compound  case  theory  remark  initial-state ΔBE(O 1s) vs. the O mean in the defect-free film [eV]  initial-state oxygen 1s core-electron binding energy minus that of the same atom without the defect [eV]
amorphous InGaZnO4 with a low mass density of 5.24 g cm⁻³  O atom (bonded to 2 In and 1 Zn; 3.67 Å from the defect) at an O vacancy (charge +2; the missing O was bonded to 1 Ga and 2 Zn; nearest metals Zn at 2.1 Å, Zn at 3.1 Å, Zn at 3.3 Å, Zn at 3.4 Å and In at 3.4 Å)  r²SCAN  not checked against measurements; a learned potential made the glass; includes a lasting rearrangement of the glass; without the cell's charged background, about 0.2 eV higher per unit of positive charge; with the core hole its sign may differ  -0.19  0.28